| Compound | Space group | Case | Functional | Remark | Activation energy of diffusion at a fixed vacancy concentration [eV] |
|---|---|---|---|---|---|
| Al3Sc | #221 | vacancy-assisted Ag migration, Al-site substitutional–vacancy pair, vacancy also on the Al site | optB86b-vdW on r²SCAN geometries | the same calculation in r2SCAN missed its lab check | 1.10 |
| WC | #187 | vacancy-assisted Mn migration, C-site substitutional–vacancy pair, vacancy also on the C site | RPBE on r²SCAN geometries | the same calculation in r2SCAN missed its lab check | 2.89 |
| NbN | #187 | vacancy-assisted Co migration, Nb-site substitutional–vacancy pair, vacancy also on the Nb site | RPBE on r²SCAN geometries | the same calculation in r2SCAN missed its lab check | 1.86 |
| TiAl3 | #139 | vacancy-assisted Fe migration, Al-site substitutional–vacancy pair, vacancy also on the Al site | PBEsol on r²SCAN geometries | the same calculation in r2SCAN missed its lab check; an upper bound | 0.63 |
| Ti2AlC | #194 | vacancy-assisted Mo migration, Al-site substitutional–vacancy pair, vacancy also on the Al site | r²SCAN | this method missed its lab check; an upper bound | 0.78 |
| Nb2N | P-31m | Si migration by the vacancy mechanism, on Nb's site, paired with a vacancy of Nb | optB86b-vdW on r²SCAN geometries | the same calculation in r2SCAN missed its lab check | 2.26 |
| Ti2N | #136 | vacancy-assisted Co migration, Ti-site substitutional–vacancy pair, vacancy also on the Ti site | optB86b-vdW on r²SCAN geometries | the same calculation in r2SCAN missed its lab check | 1.72 |
| TaN | #187 | vacancy-assisted Si migration, Ta-site substitutional–vacancy pair, vacancy also on the Ta site | optB86b-vdW on r²SCAN geometries | the same calculation in r2SCAN missed its lab check; a structure wasn't relaxed in its final electronic state | 2.66 |
| ZrB2 | #191 | vacancy-assisted W migration, Zr-site substitutional–vacancy pair, vacancy also on the Zr site | optB86b-vdW on r²SCAN geometries | the same calculation in r2SCAN missed its lab check; may not be converged with the cell's size | 6.06 |
| Ti2AlN | #194 | vacancy-assisted Co migration, Al-site substitutional–vacancy pair, vacancy also on the Al site | optB86b-vdW on r²SCAN geometries | the same calculation in r2SCAN missed its lab check | 0.83 |
| MoC | P-6m2 | Co migration by the vacancy mechanism, on Mo's site, paired with a vacancy of Mo | RPBE on r²SCAN geometries | the same calculation in r2SCAN missed its lab check | 2.49 |
| IrO2 | P42/mnm | W migration by the vacancy mechanism, on Ir's site, paired with a vacancy of Ir | RPBE on r²SCAN geometries | the same calculation in r2SCAN missed its lab check; a lower path may be missing | 3.24 |
| VN | #187 | vacancy-assisted Ru migration, N-site substitutional–vacancy pair, vacancy also on the N site | PBEsol on r²SCAN geometries | the same calculation in r2SCAN missed its lab check; an upper bound; a lower path may be missing | 2.12 |
| TiB2 | #191 | vacancy-assisted Ni migration, Ti-site substitutional–vacancy pair, vacancy also on the Ti site | RPBE on r²SCAN geometries | the same calculation in r2SCAN missed its lab check; may not be converged with the cell's size; an upper bound | 4.46 |
| WSi2 | #139 | vacancy-assisted Co migration, W-site substitutional–vacancy pair, vacancy also on the W site | r²SCAN | this method missed its lab check; may not be converged with the cell's size; an upper bound | 6.68 |
| Ti2CN | I41/amd | Si migration by the vacancy mechanism, an ordered alloy, on Ti's site, paired with a vacancy of Ti | optB86b-vdW on r²SCAN geometries | the same calculation in r2SCAN missed its lab check | 3.74 |
| MoSi2 | #139 | vacancy-assisted Au migration, Si-site substitutional–vacancy pair, vacancy also on the Si site | optB86b-vdW on r²SCAN geometries | the same calculation in r2SCAN missed its lab check; may not be converged with the cell's size | 0.82 |
| ZrN | #225 | vacancy-assisted Al migration, N-site substitutional–vacancy pair, vacancy also on the N site | RPBE on r²SCAN geometries | the same calculation in r2SCAN missed its lab check | 2.21 |
| TiC | #225 | vacancy-assisted Cu migration, C-site substitutional–vacancy pair, vacancy also on the C site | PBEsol on r²SCAN geometries | the same calculation in r2SCAN missed its lab check | 2.55 |
| W2N | #141 | vacancy-assisted Ti migration, W-site substitutional–vacancy pair, vacancy also on the W site | optB86b-vdW on r²SCAN geometries | the same calculation in r2SCAN missed its lab check; may be off by 1 eV or more, as the host rearranges round the W vacancy; the host's order may not be its lowest | 5.08 |
| NiAl | #221 | vacancy-assisted Au migration, Ni-site substitutional–vacancy pair, vacancy also on the Ni site | PBEsol on r²SCAN geometries | the same calculation in r2SCAN missed its lab check; an upper bound | 2.54 |
| NbB2 | #191 | vacancy-assisted Co migration, Nb-site substitutional–vacancy pair, vacancy also on the Nb site | RPBE on r²SCAN geometries | the same calculation in r2SCAN missed its lab check; an upper bound; a lower path may be missing | 4.61 |
| Ta2N | #162 | vacancy-assisted Ti migration, Ta-site substitutional–vacancy pair, vacancy also on the Ta site | optB86b-vdW on r²SCAN geometries | the same calculation in r2SCAN missed its lab check | 3.42 |
| RuAl | Pm-3m | Sn migration by the vacancy mechanism, on Al's site, paired with a vacancy of Al | r²SCAN | this method missed its lab check; a structure wasn't relaxed in its final electronic state; the vacancy wasn't relaxed in its final electronic state | 3.22 |